Calculated properties

formula & symmetry & case & theory & result \\
\hline
RuCo$_3$Ni$_4$Ge$_4$ & P3m1, trigonal & - & DFT (PBEsol) & electronic density of states near the Fermi level (within about 0.4 eV) 0.826 states/eV per atom; spin polarization near the Fermi level -7.60 %; maximum spin magnetic moment on a single atom 0.421 μ_B \\
PdCu4 & P42/m & +2.4% biaxial strain in the (001) plane & r2SCAN meta-GGA & electronic density of states near the Fermi level (within about 0.4 eV) 0.290 states/eV per atom; strain energy 4.453 meV per atom; avg. in-plane stress (+ = tension) 2.092 GPa \\
LaCoIn$_4$ & Cmcm, orthorhombic & - & r2SCAN meta-GGA & electronic density of states near the Fermi level (within about 0.4 eV) 0.500 states/eV per atom \\
Cu4AlInS6 & Cm & -1% uniaxial strain along [001] & DFT-LDA & electronic density of states near the Fermi level (within about 0.4 eV) 0.502 states/eV per atom \\